{"compound": "PtAu3", "space_group": "R-3m", "method": "r²SCAN", "Pt 5d partial density of states at the Fermi level per eV per Pt atom": 0.72, "Au 5d partial density of states at the Fermi level per eV per Au atom": 0.085}
{"compound": "Ca₅Sn₃", "space_group": "I4/mcm", "method": "r²SCAN", "Ca 3d partial density of states at the Fermi level per eV per Ca atom": 0.42, "Sn 5s partial density of states at the Fermi level per eV per Sn atom": 0.022, "Sn 5p partial density of states at the Fermi level per eV per Sn atom": 1.19}
{"compound": "Sr₂RuTaO₆", "space_group": "Fm3̄m", "method": "r²SCAN", "Sr 4d partial density of states at the Fermi level per eV per Sr atom": 0.035, "Ru 4d partial density of states at the Fermi level per eV per Ru atom": 2.28, "Ta 5d partial density of states at the Fermi level per eV per Ta atom": 0.050, "O 2p partial density of states at the Fermi level per eV per O atom": 0.13}
{"compound": "ZnHf₃N₂", "space_group": "P6₃/mmc", "method": "r²SCAN", "Zn 3d partial density of states at the Fermi level per eV per Zn atom": 0.032, "Hf 5d partial density of states at the Fermi level per eV per Hf atom": 0.87, "N 2p partial density of states at the Fermi level per eV per N atom": 0.15}
{"compound": "ErRu₂P₂", "space_group": "I4/mmm", "method": "r²SCAN", "Er 5d partial density of states at the Fermi level per eV per Er atom": 0.39, "Ru 4d partial density of states at the Fermi level per eV per Ru atom": 0.45, "P 3p partial density of states at the Fermi level per eV per P atom": 0.13}
{"compound": "Pb₄ZrSb₃O₁₃", "space_group": "R3m", "method": "r²SCAN", "Pb 6s partial density of states at the Fermi level per eV per Pb atom": 0.035, "Pb 6p partial density of states at the Fermi level per eV per Pb atom": 0.23, "Zr 4d partial density of states at the Fermi level per eV per Zr atom": 0.19, "Sb 5s partial density of states at the Fermi level per eV per Sb atom": 0.18, "Sb 5p partial density of states at the Fermi level per eV per Sb atom": 0.016, "O 2p partial density of states at the Fermi level per eV per O atom": 0.049}
{"compound": "Rh₅PdAl₆", "space_group": "Immm", "method": "r²SCAN", "Rh 4d partial density of states at the Fermi level per eV per Rh atom": 0.60, "Pd 4d partial density of states at the Fermi level per eV per Pd atom": 0.46, "Al 3p partial density of states at the Fermi level per eV per Al atom": 0.26}
{"compound": "Hf₃CoC", "space_group": "Cmcm", "method": "r²SCAN", "Hf 5d partial density of states at the Fermi level per eV per Hf atom": 0.57, "Co 3d partial density of states at the Fermi level per eV per Co atom": 0.47, "C 2p partial density of states at the Fermi level per eV per C atom": 0.12}
{"compound": "LaY₂Pd₂Al₇", "space_group": "R3̄m", "method": "r²SCAN", "La 5d partial density of states at the Fermi level per eV per La atom": 0.63, "La 4f partial density of states at the Fermi level per eV per La atom": 0.056, "Y 4d partial density of states at the Fermi level per eV per Y atom": 0.94, "Pd 4d partial density of states at the Fermi level per eV per Pd atom": 0.16, "Al 3p partial density of states at the Fermi level per eV per Al atom": 0.28}
{"compound": "ZrNiZn₅", "space_group": "P4/mmm", "method": "r²SCAN", "Zr 4d partial density of states at the Fermi level per eV per Zr atom": 1.07, "Ni 3d partial density of states at the Fermi level per eV per Ni atom": 0.37, "Zn 3d partial density of states at the Fermi level per eV per Zn atom": 0.009}
{"compound": "Y₂PtSi₂", "space_group": "C2/m", "method": "r²SCAN", "Y 4d partial density of states at the Fermi level per eV per Y atom": 0.75, "Pt 5d partial density of states at the Fermi level per eV per Pt atom": 0.26, "Si 3p partial density of states at the Fermi level per eV per Si atom": 0.22}
{"compound": "SrZn₂Bi₂", "space_group": "I4/mmm", "method": "r2SCAN+rVV10", "Sr 4d partial density of states at the Fermi level per eV per Sr atom": 0.16, "Zn 3d partial density of states at the Fermi level per eV per Zn atom": 0.005, "Bi 6s partial density of states at the Fermi level per eV per Bi atom": 0.026, "Bi 6p partial density of states at the Fermi level per eV per Bi atom": 0.34}